Computed values

Within HSE12s, hexagonal Pd3Zn (#187) (constrained to the Cu3Zn lattice) is found to have a DOS within ~0.2 eV of EF of 0.456 states/eV per atom and an average electron speed at the Fermi level of 6.635 10⁵ m/s.
Within AM05, Si3C (Pmn21) (-1% biaxial strain in the (100) plane) is found to have a DOS within ~0.2 eV of EF of 0.096 states/eV per atom, a strain energy Es of 2.655 meV atom⁻¹ and an average in-plane stress (tensile positive) of -3.059 GPa.
orthorhombic Ti2Mo2CN (#44) was studied in HSE06, where its DOS within ~0.2 eV of EF equals 0.559 states/eV per atom.
Within PBEsol, tetragonal MgTi2Cr (#123) is found to have a DOS within ~0.2 eV of EF of 1.042 states/eV per atom, an average electron speed at the Fermi level of 2.026 10⁵ m/s, a G_VRH of 26.66 GPa, an E_VRH of 72.78 GPa, a second-order elastic constant C11 of 201.4 GPa and a second-order elastic constant C12 of 57.25 GPa.
tetragonal VCo3Ga2 (#123) was studied in PBEsol+SOC, where its DOS within ~0.2 eV of EF equals 0.739 states/eV per atom.
Within PBEsol, monoclinic Sn5GeSi3C (#8) (-1.5% equibiaxial strain in (001)) is found to have a DOS within ~0.2 eV of EF of 0.068 states/eV per atom, a strain energy Es of 4.014 meV atom⁻¹ and an average in-plane stress (tensile positive) of -1.752 GPa.
rhombohedral SrC6 (#166) was studied in r2SCAN+SOC, where its DOS within ~0.2 eV of EF equals 0.221 states/eV per atom.
tetragonal V2Al (#139) was studied in HSE06, where its DOS within ~0.2 eV of EF equals 0.485 states/eV per atom and its average electron speed at the Fermi level equals 5.125 10⁵ m/s.